When VAlGe (P4/nmm) is calculated with r2SCAN, the real part of the dielectric function at 633 nm is 11 and the imaginary dielectric function ε2(633 nm) is 19.

When ScAuZn (P-62m) is calculated with r2SCAN, the real part of the dielectric function at 633 nm is -8.3 and the imaginary dielectric function ε2(633 nm) is 28.

We ran r2SCAN on Mg2Al3B10 (P6/mmm) and found that its real part of the dielectric function at 633 nm is -1.6 and its imaginary dielectric function ε2(633 nm) is 6.9.

When AuGeP2 (I-42d) is calculated with r2SCAN, the real part of the dielectric function at 633 nm is 3.0 and the imaginary dielectric function ε2(633 nm) is 8.5.